Computed values

* GeSi3C4 (P3m1), -1.5% uniaxial strain along [0001]: PBEsol calculated bandgap 1.9 eV